Simulation summary

Mg2SiO4 in Cmc2_1, Ni atom occupying a Si lattice site, 1/6 substitution by HSE -> cell length a 2.766 Å, unit cell dimension b 9.378 Å, unit-cell parameter c 9.383 Å, average nearest-neighbor distance at the 6-coordinate dopant site 1.866 Å, change in average atomic volume 0.562 %